First-principles data

At the GGA-PBEsol level, ZrWC₂(112̄0) (P6̄m2, No. 187) (6.1 Å slab) shows a mean nearest-neighbour (NN) spacing of 2.079 angstrom, a slab thickness between the outermost nuclei of 4.821 angstrom and a shortest interatomic distance d_min of 1.973 angstrom.
At the PET-OMat-S (machine-learned potential) level, Hf₂ZrS₂Se₂Te₂ (C2, No. 5) (remark: doubtful: it includes the strain energy of another functional's geometry) shows a mixing enthalpy with respect to C2 Hf₃S₂Se₂Te₂ and C2 Zr₃S₂Se₂Te₂ of -0.345 meV/atom.
According to GGA-PBEsol, a nickel dopant on a chromium site in a sheet of CrOCl (1 out of 8) (remark: doubtful) has a theoretical largest spacing between adjacent energy levels near the Fermi level of 0.459 eV and a theoretical energy of the lowest unoccupied state relative to the highest occupied state of 0.000 eV.
At the GGA-PBE level, ScVAlAs (Pmn2₁, No. 31) (remark: doubtful: it includes the strain energy of another functional's geometry) shows a formation energy of -0.44 eV/atom.